Calculated properties

- Ca2MgH6 [P-3m1]: r²SCAN hole mass (harmonic mean over directions) 0.420 m_e
- MnP-type PdSi [Pnma]: HSE06 energy of formation -0.65 eV per atom [measured: formation enthalpy = -57.8 kJ/mol]
- As1 P1 Sb1 Y3 [Pmmn, No. 59], superlattice with a 2 + 2 repeat: r²SCAN volume 25.8 Å³ per atom
- Ni3 Ta1 [Pmmn, No. 59]: TM density of states within about 0.4 eV of the Fermi level 0.621 states/eV per atom